Crystal; Symmetry; Functional; Result
Be4Si11H21; P-1; an independent-particle absorption spectrum (r²SCAN, shifted to HSE06's gap); "theoretical energy of the absorption threshold above the fundamental gap 0.34 eV; optical anisotropy Δn (589 nm) 0.540; index of refraction at 589 nm 2.09"
ZnMg3O4; Cm; r²SCAN+rVV10; E_form -2.59 eV per atom
HfRbF5; P-1; PBE0; theoretical bandgap 9.64 eV
Cu2Pd2Li; R-3m; r2SCAN; lowest principal value of ρe-ph at room temperature from the r2SCAN functional 4.05 μΩ cm
Nb4HfN; P4/nmm; r2SCAN; magnetic moment per atom 0.00 μB per atom
Sc3S4; I4/mmm; r2SCAN; "width of the transparency window above the lowest plasmon 0.04 eV; photon-energy span of the hyperbolic band 0.16 eV; C* 13; CIE 1976 lightness (L*) 54; CIELAB a* -11; colour coordinate b* -7"
Sn4AlInNa2; Cc; r²SCAN+rVV10; average volume per atom 28.5 Å³ per atom
K2In2BiSb; Cm; r²SCAN+rVV10; "photon-energy span of the hyperbolic band 0.00 eV; C* 2; CIE 1976 lightness (L*) 71; CIELAB a* -1; colour coordinate b* -2; solar absorptance of a flat surface 59 %"
HgZnGeS4; I-4; r²SCAN+rVV10; average volume per atom 22.7 Å³ per atom
Bi2HfTiO7; Imma; r²SCAN with independent particles and HSE06's gap; "νd 17.2; spread of the absorption onset energy E_onset between polarisations 0.05 eV; high-frequency dielectric constant ε∞ in the independent-particle approximation 5.93; maximum theoretical power conversion efficiency (PCE) of a solar absorber layer 500 nm thick 0.1 %; α at λ = 589 nm 0.00 per μm"
Mo2Ta; I4/mmm; r2SCAN; E_form -0.18 eV per atom
Zn2MgN2; I-4m2; HSE06; E_form -0.26 eV per atom
LaHBr2; R3m; HSE06; theoretical bandgap 4.94 eV
AgPdMg2GeSb; R3m; r²SCAN+rVV10; theoretical bandgap 0.00 eV
TiSc3N3 (001) surface; Cm; r2SCAN; surface formation energy 1.97 J m⁻²
orthorhombic Sb2Se3; Pnma; HSE06 with spin-orbit coupling where it matters, at 300 K; "m*_DOS,h (HSE06) 2.56 m_e; n-type DOS effective mass md* at the HSE06 level 0.97 m_e"